According to r²SCAN+U, Y<sub>2</sub>HgMn<sub>4</sub>Te<sub>4</sub>O<sub>24</sub> (No. 1) has a density of 5.69 g/cm³ and an energy above competing phases of 1 meV/atom.